[r2SCAN+rVV10] Al₂As₄Sr₃ (Pnnm): n(Al 3p) per atom summed over filled states = 1.8, n(As 4s) per atom summed over filled states = 1.6, occupied As 4s band center relative to the valence band maximum = -10.29 eV, n(As 4p) per atom summed over filled states = 4.4, occupied As 4p band center relative to the valence band maximum = -2.00 eV
[r²SCAN] Ta4InC3 (P63/mmc): interband contribution to ε_2 at 0.5 eV = 38, interband contribution to ε_2 at 0.75 eV = 22, interband contribution to ε_2 at 1 eV = 21, interband contribution to ε_2 at 1.25 eV = 18, interband contribution to ε_2 at 1.5 eV = 25, interband contribution to ε_2 at 2 eV = 29
[r2SCAN+rVV10] Ba3AlP3 (Pnma): electron effective mass along the b axis = 0.22 m_0, electron m* (∥ a) = 0.64 m_0, electron effective mass along [001] = 0.84 m_0
[r2SCAN+rVV10] Br₂ClPr (P2₁/m): atomic volume = 28.5 Å³/atom
[r²SCAN] alpha-Bi₂Pd (C2/m): N(E_F) = 0.36 per eV per atom
[r2SCAN+rVV10] C₁₄H₁₄ClN (P1̄): Pugh ratio (K/G) = 2.21, longitudinal speed of sound = 3.67 km/s, transverse sound velocity = 1.95 km/s, average acoustic velocity = 2.18 km/s, T_D = 312 K, glass limit of κ_lat = 0.98 W/m·K
[r²SCAN] Ag₂P₃ (C2/m): average net Bader charge per Ag atom = 0.18 e, average net Bader charge per P atom = -0.12 e
[r2SCAN+rVV10] BiLa₃S₆ (R3̄): shear modulus G = 17.4 GPa, Young modulus = 47.7 GPa, Poisson's ratio = 0.37, ρ_calc = 4.62 g/cc, inverse volume compressibility = 61.5 GPa, universal anisotropic index = 0.40
[r²SCAN] Ca5AgZn4 (P4/mmm): bulk elastic modulus = 37 GPa
[r²SCAN] CsCuF₆ (R3̄m): r2SCAN E_g w/o SOC = 1.11 eV
[r²SCAN] In₂K₂O₆Pt (C2/m): energy separation ΔE to the next valence band = 0.05 eV
[r²SCAN] BaNiIn (C2/m): size of the Ni NMR quadrupolar coupling C_Q = 10.9 MHz, highest zero-field quadrupole resonance frequency of the Ni nuclei = 5.45 MHz, electric field gradient (EFG) V_zz at indium nuclei = 12.2 ×10²¹ V/m², In quadrupolar asymmetry parameter η_Q = 0.01, size of the In NMR quadrupolar coupling C_Q = 227 MHz, highest zero-field quadrupole resonance frequency of the In nuclei = 37.8 MHz
[r²SCAN] GaMoNb₁₄ (P4/mmm): distance between the nearest niobium and molybdenum atoms = 2.81 angstrom, distance between nearest niobium atoms = 2.82 angstrom, distance between the nearest niobium and gallium atoms = 2.86 angstrom
[r2SCAN+rVV10] C7H5AgN4 (P21/c): electron effective mass m_n* (density of states) = 2.0 m_0, N_C (300 K) = 7.4e+19 cm^-3, energy difference between the first and second conduction bands = 0.20 eV, effective mass (holes) = 31 m_0, density of states effective mass of holes = 21 m_0, effective density of states in the valence band at room temperature = 2.4e+21 cm^-3
[r2SCAN+rVV10] SrRhBi2 (Immm): total DOS at the Fermi energy calculated with SOC = 0.44 per eV per atom
[r2SCAN+U+rVV10 shifted to the HSE06 gap] CsRb2Mn3Cl9 (R-3m): direct optical absorption onset E_onset at 1 μm⁻¹ = 5.29 eV, theoretical blueshift of the absorption onset from the bandgap = 0.00 eV, direct optical absorption onset E_onset at 10 μm⁻¹ = 6.03 eV, direct contribution to the absorption coefficient at 589 nm = 0.00 per μm, η_max of an ideal 0.5 μm thick solar cell (direct transitions only) = 0.0 %